Computed values

| Compound | Symmetry | Case | Method | Result |
|---|---|---|---|---|
| Cd3Hg2Se2Te3(0 1 0) | Cm, monoclinic | 6.7 Å slab | DFT-HSE06 | ionization potential (IP) 5.73 eV |
| Sc2Se3 | R-3m | sheet, 2 layers | HSE06+D3 | electron affinity χ 4.68 eV |